formula  space group  case  functional  remark  computed band gap [eV]
Ti6CSb2  Fm-3m  (111) surface, 19.1 Å film  SOGGA  -  0.0
AgAsO3  C2/m, no. 12  (110)-oriented surface, 4.1 Å film  r²SCAN  -  2.0
GaPt3  I4/mcm, no. 140  (101)-oriented surface, 11.2 Å film  HSE06  -  0.0
SnCo  -  (10-10) slab, about 10 Å thick  PBEsol+SOC  -  0.0
Bi2RhY  P4/nmm, no. 129  (100)-oriented surface, 6.8 Å film  HSE06  doubtful  0.2
PdNi2Au3Sn6  P-3m1  -  HSE06  -  0.0
NiCuSrF6  C2, no. 5  (100)-oriented surface, 5.4 Å film  r²SCAN  doubtful: two programs disagree under PBEsol  1.5
Al2InGa3As2Sb4  C2  -  HSE12s  -  0.0